## Cr9Ga2Si (space group P4_2/mmc), (101) slab
r2SCAN results
surface energy: 1.94 J/m²

## Ca3GaLaSb4 (space group R3c)
r2SCAN results
formation energy: -1.09 eV per atom

## rock-salt SrTe (space group Fm-3m)
r2SCAN results
shear modulus: 22 GPa
Young's modulus: 56 GPa

## MnRh3Sb4 (space group P2_1)
r²SCAN+rVV10 results
density: 9.14 g/cm³
energy above competing phases: 80 meV/atom
cohesive energy: 4.45 eV/atom
states at Fermi level: 0.46 per eV per atom